Computed values

GGA-PBEsol run on Al3 In1 P2 Sb2 (#35) finished: theoretical band gap E_g = 0.50 eV
DD-RSH-CAM run on Cs4 S5 Se1 (#8), on the lattice of Fr4SeS5 finished: theoretical band gap E_g = 3.51 eV
HSE run on S1 Sc6 Se5 (#189) finished: theoretical band gap E_g = 0.00 eV
GGA-PBEsol run on Pt1 S3 Se1 Ti1 (#156) finished: theoretical band gap E_g = 0.00 eV